Simulation summary

gaseous tin tetrafluoride (SnF4), Sn atom (bonded to 4 F), isolated molecule / r2SCAN+rVV10 / bond length Sn-F 1.88 Å